3R-YCuO2, As_O center, 1 of 14 replaced | HSE06 | theoretical largest spacing between adjacent energy levels near the Fermi level 1.733 eV | theoretical energy gap between occupied and unoccupied states 0.757 eV | total spin moment ms of the cell 1 Bohr magnetons | maximum site-projected spin moment 0.315 Bohr magnetons; vs experimental value: undoped YCuO2 (phase not stated): optical gap 3.5 eV